DFT results

formula & symmetry & case & theory & D(E) averaged from about 0.4 eV below to about 0.4 eV above E$_F$ [states/eV per atom] & spin polarization near E$_F$ [%] & cell spin magnetic moment [μ_B] & largest local spin magnetic moment μ$_{spin}$ [μ_B] \\
\hline
BiCaFe$_2$O$_6$ & R3 & substitutional Mn impurity at the Fe site (site 2 of 2), with 12.5% manganese & PBEsol & 0.423 & -43.98 & 25.24 & 2.728 \\